Calculated properties

Hf6VCN6 (I4/mmm, no. 139), tungsten incorporated on the hafnium sublattice (site 3 of 3), x_W = 8.33%
functional: PBEsol+DMFT
highest long-lived on-site d-electron moment in the paramagnetic (PM) phase: 0.748 Bohr magnetons
max. d-shell μ_inst: 1.934 Bohr magnetons

Ti2AlN (P63/mmc, no. 194), chlorine incorporated on the nitrogen sublattice, 1/8 substitution
functional: PBEsol+DMFT
highest long-lived on-site d-electron moment in the paramagnetic (PM) phase: 0.102 Bohr magnetons
max. d-shell μ_inst: 1.611 Bohr magnetons